{"formula": "BaRuIrGe2", "sg": "I-4m2", "case": "(100) surface, 4.3 Å film", "xc": "TASK", "work function [eV]": 3.69}
{"formula": "YZrP2", "sg": "R-3m", "case": "(10-10) surface, 7.7 Å film", "xc": "DFT (r2SCAN)", "work function [eV]": 3.82}
{"formula": "cubic SnNiCoZr", "sg": "F-43m", "case": "(110) surface plane, 8.8 Å film", "xc": "DFT (LDA)", "work function [eV]": 4.20}
{"formula": "GaIn7Se5S3", "case": "substitutional Sn impurity at the In site (site 1 of 7) in a sheet, 1 in 14", "xc": "EV93", "remark": "doubtful", "work function [eV]": 3.96}
{"formula": "tetragonal Zn4Rh5Si", "sg": "P4/mmm", "case": "(101) surface plane, 11.6 Å film", "xc": "optB86b-vdW", "work function [eV]": 4.37}
{"formula": "Ca3Bi2Sb", "sg": "P63/mcm", "case": "(10-10) surface, 7.2 Å film", "xc": "DFT-PBEsol", "work function [eV]": 3.53}
{"formula": "trigonal In2CuAgNi2", "sg": "P3m1", "case": "(11-20) surface plane, 8.7 Å film", "xc": "BLYP", "work function [eV]": 4.07}
{"formula": "cubic NiSeS", "sg": "P213", "case": "(001) surface plane, 14.2 Å film", "xc": "DFT-PBEsol", "work function [eV]": 4.93}
{"formula": "tetragonal Ga2PdPtLa", "sg": "P4/nmm", "case": "(100) surface plane, 8.6 Å film", "xc": "BLYP", "work function [eV]": 3.61}
{"formula": "Sc6RuP2", "sg": "P-62m", "case": "(10-10) surface, 6.2 Å film", "xc": "HSEsol+SOC", "work function [eV]": 2.88}
{"formula": "hexagonal HfBe2", "sg": "P6/mmm", "case": "(11-20) surface plane, 5.7 Å film", "xc": "r²SCAN+rVV10", "work function [eV]": 4.44}
{"formula": "tetragonal Pd3Sc2Mg", "sg": "P4/mmm", "case": "(101) surface plane, 9.3 Å film", "xc": "DFT-PBEsol", "work function [eV]": 3.51}
{"formula": "PdNiCu4", "sg": "P4/mmm", "case": "(101) surface, 10.2 Å film", "xc": "BEEF-vdW", "work function [eV]": 4.83}
{"formula": "L12 ZnCu3", "case": "(111) surface plane, 6.3 Å film", "xc": "hybrid DFT (HSE06)", "work function [eV]": 4.56}
{"formula": "HfZrO", "sg": "P3m1", "case": "(11-20) surface, 8.1 Å film", "xc": "hybrid DFT (HSE06)", "work function [eV]": 2.90}
{"formula": "monoclinic CdPb5S6", "sg": "C2/m", "case": "(010) surface plane, 6.2 Å film", "xc": "DFT (LDA)", "remark": "doubtful", "work function [eV]": 4.61}
{"formula": "tetragonal InPd2BaGe", "sg": "P4/nmm", "case": "(100) surface plane, 9.0 Å film", "xc": "DFT (r2SCAN)", "work function [eV]": 3.31}
{"formula": "tetragonal SnNi2Hf2", "sg": "P42/mnm", "case": "(100) surface plane, 14.0 Å film", "xc": "r²SCAN+rVV10", "work function [eV]": 3.91}
{"formula": "PdNi2InSb", "sg": "P3m1", "case": "(11-20) surface, 4.2 Å film", "xc": "HSE12s", "work function [eV]": 4.48}
{"formula": "monoclinic AlAu6Pd2", "sg": "C2/m", "case": "(110) surface plane, 8.7 Å film", "xc": "HSE12s", "work function [eV]": 4.72}
{"formula": "Ca4ZrPd5", "sg": "P4/mmm", "case": "(101) surface, 10.1 Å film", "xc": "r²SCAN+D3(BJ)-ATM", "work function [eV]": 3.45}
{"formula": "LaIr2GeSi", "sg": "I4mm", "case": "(100) surface, 16.5 Å film", "xc": "HISS", "work function [eV]": 4.32}
{"formula": "rhombohedral CuSrBaGe", "sg": "R3m", "case": "(11-20) surface plane, 10.8 Å film", "xc": "DFT (LDA)", "work function [eV]": 2.90}
{"formula": "orthorhombic VBaN3", "sg": "Cmcm", "case": "(100) surface plane, 6.4 Å film", "xc": "DFT (r2SCAN)", "remark": "doubtful: the cells may differ in a second way, such as a distortion that only some of them made, so their differences needn't come from the stated change", "work function [eV]": 2.85}
{"formula": "trigonal Pt2LaSrAs2", "sg": "P-3m1", "case": "(11-20) surface plane, 4.3 Å film", "xc": "DFT-PBEsol", "work function [eV]": 3.57}
{"formula": "La3Bi7", "case": "(010) film, about 13 Å thick, with Sb for the outermost Bi", "xc": "DFT (r2SCAN)", "work function [eV]": 3.60}
{"formula": "tetragonal PtRh2V3", "sg": "P4/mmm", "case": "(110) surface plane, 7.6 Å film", "xc": "DFT (LDA)", "work function [eV]": 5.01}
{"formula": "trigonal Al3NbTi2", "sg": "P-3m1", "case": "(10-10) surface plane, 7.8 Å film", "xc": "DFT-PBEsol", "work function [eV]": 4.08}
{"formula": "monoclinic Mo2N3", "sg": "Cm", "case": "(010) surface plane, 17.1 Å film", "xc": "r²SCAN+SOC", "remark": "doubtful", "work function [eV]": 4.10}
{"formula": "ZrCuAl", "sg": "P-62m", "case": "(10-10) surface, 11.3 Å film", "xc": "hybrid DFT (HSE06)", "work function [eV]": 3.47}
{"formula": "rhombohedral SnSc2N", "sg": "R-3m", "case": "(11-20) surface plane, 4.9 Å film", "xc": "optB88-vdW", "work function [eV]": 3.13}
{"formula": "tetragonal VTiGe", "sg": "P4/nmm", "case": "(001) surface plane, 14.0 Å film", "xc": "r²SCAN+D3(BJ)", "work function [eV]": 3.32}